Calculated properties

compound; symmetry; case; method; result
La3TlC; Pm-3m; r2SCAN structure; DFT-r2SCAN; ρλ at constant λ 34.6 ×10⁻¹⁶ Ω m²
Li₂LaTa₂O₇; I4/mmm; structure optimized with r2SCAN; DFT-HSE06; "resistivity–mean free path product for transport along a, constant-λ approximation 26.3 ×10⁻¹⁶ Ω m²; ρ₀λ product along c (constant mean free path approximation) 21500 ×10⁻¹⁶ Ω m²; resistivity × mean free path (constant MFP, based on direction-averaged conductivity) 39.4 ×10⁻¹⁶ Ω m²"
Re₃P₄; C2/m; r2SCAN-optimized geometry with lattice parameters b < c < a; DFT-r2SCAN; resistivity × mean free path (constant MFP, based on direction-averaged conductivity) 19.0 ×10⁻¹⁶ Ω m²
hcp Cd; P63/mmc; r2SCAN structure; DFT-PBEsol; "resistivity–mean free path product for transport along a, constant-λ approximation 12.0 ×10⁻¹⁶ Ω m²; ρ₀λ product along c (constant mean free path approximation) 12.0 ×10⁻¹⁶ Ω m²; resistivity × mean free path (constant MFP, based on direction-averaged conductivity) 12.0 ×10⁻¹⁶ Ω m²"